rev-vdW-DF2 gives the reaction TiCl4(g) + 7/4 N2H4(g) → TiN(s) + 3/4 N2(g) + 4 HCl(g) + NH3(g) (remark: this method missed its lab check, putting depositions too far uphill) a ΔEel for the reaction of -0.23 eV, a reaction Gibbs energy at 200 °C with all gaseous species at partial pressures of 1 bar of -2.55 eV, a reaction Gibbs energy at 300 °C with all gaseous species at partial pressures of 1 bar of -2.93 eV and a reaction Gibbs energy at 400 °C with all gaseous species at partial pressures of 1 bar of -3.31 eV.

rev-vdW-DF2 gives the reaction Rh(C2H4)2(acac)(g) + 47/6 O3(g) → Rh(s) + 9 CO2(g) + 15/2 H2O(g) (acac: acetylacetonate) (remark: this method missed its lab check, putting depositions too far uphill) a ΔEel for the reaction of -59.52 eV, a reaction Gibbs energy at 200 °C with all gaseous species at partial pressures of 1 bar of -64.26 eV, a reaction Gibbs energy at 300 °C with all gaseous species at partial pressures of 1 bar of -65.31 eV and a reaction Gibbs energy at 400 °C with all gaseous species at partial pressures of 1 bar of -66.33 eV.

rev-vdW-DF2 predicts that the reaction WBr5(g) + 5/2 chd(g) → W(s) + 5/2 C6H6(g) + 5 HBr(g) (chd: 1,3-cyclohexadiene) (remark: this method missed its lab check, putting depositions too far uphill) has a ΔEel for the reaction of 0.44 eV, a reaction Gibbs energy at 200 °C with all gaseous species at partial pressures of 1 bar of -2.51 eV, a reaction Gibbs energy at 300 °C with all gaseous species at partial pressures of 1 bar of -3.01 eV and a reaction Gibbs energy at 400 °C with all gaseous species at partial pressures of 1 bar of -3.51 eV.

RPBE//rev-vdW-DF2 predicts that the reaction Pt(MeCp)(CH3)3(g) + 41/2 O3(g) → Pt(s) + 9 CO2(g) + 11/2 H2(g) + 41/2 O2(g) + 5/2 H2O(g) (remark: this method missed its lab check, putting depositions too far uphill) has a ΔEel for the reaction of -71.31 eV, a reaction Gibbs energy at 200 °C with all gaseous species at partial pressures of 1 bar of -82.09 eV, a reaction Gibbs energy at 300 °C with all gaseous species at partial pressures of 1 bar of -84.22 eV and a reaction Gibbs energy at 400 °C with all gaseous species at partial pressures of 1 bar of -86.31 eV.